Simulation summary

r²SCAN run on double perovskite Ba₂LuSbO₆ finished: atomic volume = 14.6 Å³/atom
r²SCAN run on La3ThO5N (Pm) finished: atomic volume = 16.4 Å³/atom